{"compound": "Y-Hf-Ga compound YHf₂Ga₉", "space_group": "P4/mmm", "method": "DFT-r2SCAN", "unscreened plasma energy of free electrons [eV]": 6.05, "least unscreened plasma energy over polarisations [eV]": 5.99, "lowest plasmon [eV]": 14.58, "plasmonic quality −ε1/ε2 at 633 nm": 0.23, "sunlight absorbed by an opaque piece [%]": 29, "daylight through a 10 nm film [%]": 17}
{"compound": "Ba-Mg-In compound Ba₂Mg₁₅In₂", "space_group": "R3̄m", "method": "DFT-r2SCAN", "mean Bader basin volume (Ba) [Å³]": 31.8, "mean Bader basin volume (Mg) [Å³]": 21.7, "mean Bader basin volume (In) [Å³]": 42.5}
{"compound": "ScCuCa₂O₃Se", "space_group": "P4/nmm", "method": "DFT-r2SCAN", "electron mass (in the ab plane) [m_e]": 0.32, "electron mass (along c) [m_e]": 0.49}
{"compound": "C₁₂H₂₆O₂", "space_group": "P2₁/c", "method": "r2SCAN+rVV10", "electrons per atom (filled shells, C 2p)": 3.1, "band centre from the valence band top (filled shells, C 2p) [eV]": -3.78, "electrons per atom (filled shells, H 1s)": 0.7, "band centre from the valence band top (filled shells, H 1s) [eV]": -4.17, "electrons per atom (filled shells, O 2p)": 4.8, "band centre from the valence band top (filled shells, O 2p) [eV]": -3.16}
{"compound": "Mg-Ga-Sn compound Mg₁₄GaSn", "space_group": "Amm2", "method": "DFT-r2SCAN", "states at Fermi level with spin-orbit coupling [per eV per atom]": 0.38}
{"compound": "Ba-Pd-In compound Ba₃Pd₂In₉", "space_group": "Immm", "method": "DFT-r2SCAN", "colour CIELAB (L*)": 80, "colour CIELAB (a*)": 0.00, "colour CIELAB (b*)": 1, "colour CIELAB (C*)": 1}
{"compound": "Ca-Cu-Ag compound Ca₄CuAg", "space_group": "C2/c", "method": "DFT-r2SCAN", "permittivity at 633 nm (ε1)": -11, "permittivity at 633 nm (ε2)": 6.4}
{"compound": "rubidium barium manganese sulfide RbBaMnS₄", "space_group": "P2₁/m", "method": "r2SCAN+rVV10", "magnetisation [T]": 0.12}
{"compound": "La-Pt-Cu compound LaPtCu", "space_group": "P6₃/mmc", "method": "DFT-r2SCAN", "interband ε2 (3 eV)": 14, "interband ε2 (5 eV)": 6.2}
{"compound": "Cs2NaCuCl6", "space_group": "Fm-3m", "method": "r2SCAN+rVV10", "mean field temperature [K]": 45, "Curie Weiss temperature [K]": -134, "magnon bandwidth [meV]": 23, "fastest magnon speed [km/s]": 18}
{"compound": "SrB₂O₆H₄", "space_group": "C2/c", "method": "DFT-HSE06", "calculated band gap [eV]": 7.23}
{"compound": "Zr-Ir-Zn compound ZrIr₂Zn", "space_group": "P4/mmm", "method": "DFT-r2SCAN", "quadrupole coupling size (Zn) [MHz]": 2.77, "highest NQR line (Zn) [MHz]": 0.832}
{"compound": "CaLaAgSi3", "space_group": "Fmmm", "method": "DFT-r2SCAN", "plasma frequency [eV]": 3.04, "rms Fermi velocity [×10⁵ m/s]": 4.38, "resistivity times mean free path [×10⁻¹⁶ Ω m²]": 24.8, "lowest plasma frequency [eV]": 2.24, "highest plasma frequency [eV]": 3.56, "resistivity times mean free path along best axis [×10⁻¹⁶ Ω m²]": 18.4}
{"compound": "Hf-Pd-Au-In compound HfPdAuIn", "space_group": "F4̄3m", "method": "DFT-HSE06", "calculated band gap [eV]": 0.00}
{"compound": "magnesium titanium tantalum nitride Mg₃TiTa₃N₈", "space_group": "R3̄m", "method": "DFT-r2SCAN", "mean Bader basin volume (Mg) [Å³]": 4.8, "mean Bader basin volume (Ti) [Å³]": 7.0, "mean Bader basin volume (Ta) [Å³]": 9.8, "mean Bader basin volume (N) [Å³]": 14.1}
{"compound": "Nd2Ir3Ge5", "space_group": "Ibam", "method": "DFT-r2SCAN", "remark": "4f levels left out", "calculated band gap with spin-orbit coupling [eV]": 0.00}
{"compound": "Zn-Al compound Zn₁₃Al₃", "space_group": "Amm2", "method": "DFT-r2SCAN", "formation energy [eV per atom]": 0.05}
{"compound": "lutetium iron titanium oxide Lu₂FeTiO₆", "space_group": "P1̄", "method": "r2SCAN+U shifted to the HSE06 gap", "calculated onset above band gap [eV]": 0.07, "onset of direct absorption at 10 per μm [eV]": 3.94, "direct absorption at 589 nm [per μm]": 0.00, "efficiency of an ideal solar cell 0.5 μm thick by direct absorption [%]": 7.8}
{"compound": "Ti-Ni-Zn compound TiNiZn₂", "space_group": "I4/mmm", "method": "DFT-r2SCAN", "interband ε2 (3 eV)": 16, "interband ε2 (5 eV)": 9.5}
{"compound": "Mg-Cu-Au compound MgCu₅Au₆", "space_group": "Immm", "method": "DFT-r2SCAN", "interband ε2 (0.5 eV)": 43, "interband ε2 (0.75 eV)": 17, "interband ε2 (1 eV)": 10, "interband ε2 (1.25 eV)": 5.3, "interband ε2 (1.5 eV)": 3.3, "interband ε2 (2 eV)": 5.0}
{"compound": "Mg-Cu-Zn compound Mg₆Cu₆Zn", "space_group": "P6/mmm", "method": "DFT-r2SCAN", "resistivity times mean free path along worst axis [×10⁻¹⁶ Ω m²]": 11.7}
{"compound": "silver mercury indium selenide AgHg₂InSe₄", "space_group": "I4̄2m", "method": "r2SCAN+rVV10", "absorption of a small sphere in water (400 to 700 nm) [μm²/μm³]": 11, "absorption of a small sphere in water (700 to 1350 nm) [μm²/μm³]": 2.7}
{"compound": "La-Ga compound La₉Ga₄", "space_group": "I4/m", "method": "DFT-r2SCAN", "mean Bader charge (La) [e]": 0.79, "mean Bader charge (Ga) [e]": -1.78}
{"compound": "bismuth iron chromium oxide Bi₂FeCrO₆", "space_group": "R3", "method": "DFT-HSE06", "calculated band gap [eV]": 2.70, "lab value": "Bi2FeCrO6 (phase not stated): band gap 1.5 eV (solar cell absorber, gap depends on Fe/Cr ordering)"}